DFT results

amorphous InGaZnO4, O atom (bonded to 2 In, 1 Ga and 1 Zn; 3.46 Å from the defect) at interstitial H (charge -1; as H on metal; nearest metals Zn at 1.6 Å, Zn at 1.7 Å, In at 3.2 Å, In at 3.2 Å and Ga at 3.3 Å) | HSE06 on r²SCAN geometries (remark: such values missed their lab check; a learned potential made the glass; usually not the lowest form at this charge) | quadrupole coupling C_Q of ¹⁷O: -1.94 MHz